According to HISS, the (11-20) surface of Zr3NbN4 in R-3m (4.8 Å film) has a theoretical energy gap of 0.0 eV.
According to DFT (PBEsol), the monoclinic Au2 Ga5 (0 0 1) surface in C2/c (4.9 Å thick layer) has a theoretical energy gap of 0.0 eV.
At the DFT (PBEsol) level, a (010) surface slab of O4 Si1 Ti1 (≈9-Å-thick layer, indices in the ordered crystal's lattice basis) shows a theoretical energy gap of 2.2 eV.
At the HSEsol level, SrCuGe in I41md shows a theoretical energy gap of 0.0 eV.
According to DFT (PBEsol), orthorhombic Cs1 F3 Na2 in Immm has a theoretical energy gap of 5.6 eV.
According to HSE12s, hexagonal ordered Zn₀.₂₅Hg₀.₇₅S in P6₃mc has a theoretical energy gap of 1.2 eV.
At the r²SCAN+SOC level, the orthorhombic Hf3 In1 Ti1 (0 0 1) surface in Cmcm (8.7 Å thick layer) shows a theoretical energy gap of 0.0 eV.
According to BEEF-vdW, the (100) surface of La2Ni2Ga in C2/c (13.6 Å film) has a theoretical energy gap of 0.0 eV.